crystal & system & functional & remark & result \\
\hline
β-phase Si$_{3}$N$_{4}$ (0001) surface with areal densities of 6.0 NH$_{2}$/nm² and 6.0 NH/nm² & band of the bend of CH bonded to two C and Ru (mixed with the skeletal bend at CH bonded to two C and Ru; the 4th highest in wavenumber of 4 such; 6 modes per cell) at the reacting site after the step N-H* + Ru(EtCp)(dmpd) → N-Ru(EtCp)* + Hdmpd (dmpd = 2,4-dimethylpentadienyl), in-plane cell area of 1.5 nm² & PBEsol & not checked against measurements; the product may have lower forms & infrared intensity (per cell, field normal to the surface) 32 km/mol \\
OH-covered monoclinic HfO$_{2}$($\bar{1}$11) (2.3 terminal OH nm⁻², 2.3 bridging OH nm⁻²) & band of the bend of OH bonded to two Hf (the lower in wavenumber of 2 such; 2 modes per cell) at the reacting site before the step O-H* + Si2Cl6 → O-Si(SiCl3)Cl2* + HCl (SiCl3 = trichlorosilyl), in-plane cell area of 1.3 nm² & PBEsol & not checked against measurements; rough, from few k-points & infrared intensity (per cell, summed over both in-plane directions) 270 km/mol \\
bare AlN(10-10) & band of the antisymmetric Al-N stretch of N bonded to three Al and Si (mixed with the Si-C stretch of CH3 bonded to Al and Si; the lower in wavenumber of 2 such; one mode per cell) at the reacting site after the step SiMe3(NMe2) → SiMe3* + NMe2*, 0.9 nm² cell & rev-vdW-DF2 & not checked against measurements; the product may have lower forms & infrared intensity (per cell, field normal to the surface) 1.4 km/mol \\
α-cristobalite SiO2(101) with 4.9 single silanols per nm² & band of the Si-O stretch of OH bonded to Hf and Si (one mode per cell) at the reacting site after the step O-HfCl3* + NH3 → O-HfCl2(NH2)* + HCl (earlier: HfCl4 binds at O-H and loses Cl as HCl), 1.6 nm² cell & PBEsol & not checked against measurements; another conformer than in r2SCAN+rVV10; the product may have lower forms & infrared intensity (per cell, field normal to the surface) 49 km/mol \\
Ru(0001) (clean) & band of the antisymmetric deformation of CH3 bonded to C (the lower in wavenumber of 2 such; one mode per cell) at the reacting site after the step AlMe2(OiPr) → AlMe(OiPr)* + Me*, in-plane cell area of 1.0 nm² & rev-vdW-DF2 & not checked against measurements; the product may have lower forms & infrared intensity (per cell, field normal to the surface) 0.4 km/mol \\
amorphous InGaZnO$_{4}$ with a surface OH density of 6.9 nm⁻² & band of the Zn-O stretch of O bonded to Ga, In and Zn (mixed with the In-O stretch of O bonded to Ga, In and Zn; skeletal bend at Ga bonded to five O; one mode per cell) at the reacting site before the step O-H* + O-ZnEt* → (O)2Zn* + C2H6 (earlier: ZnEt2 binds at O-H and loses Et as C2H6), in-plane cell area of 1.2 nm² & PBEsol & not checked against measurements; one small patch, and a learned potential made the glass & infrared intensity (per cell, field normal to the surface) 87 km/mol \\
Si(100)-(2×1) with 0.5 ML NH$_{2}$ and 0.5 ML H (one of each on every dimer, NH$_{2}$ all on one side of the row) & band of the antisymmetric C-H stretch of CH3 bonded to N (the higher in wavenumber of 2 such; 3 modes per cell) at the reacting site after the step N-H* + Hf(NEtMe)4 → N-Hf(NEtMe)3* + HNEtMe, in-plane cell area of 1.2 nm² & rev-vdW-DF2 & not checked against measurements; the product may have lower forms & infrared intensity (per cell, field normal to the surface) 5.5 km/mol \\
hydroxylated α-Al2O3(0001), with 15.3 bridging OH per nm² & band of the Si-O stretch of O bonded to two Al and Si (mixed with the bend of OH bonded to two Al; skeletal bend at Si bonded to three C and O; one mode per cell) at the reacting site before the step O-SiMe3* + Al2Me6 → O-Al2Me5* + SiMe4 (earlier: SiMe3(NMe2) binds at O-H and loses NMe2 as HNMe2), 1.4 nm² cell & r2SCAN+rVV10 & not checked against measurements & infrared intensity (per cell, field normal to the surface) 100 km/mol \\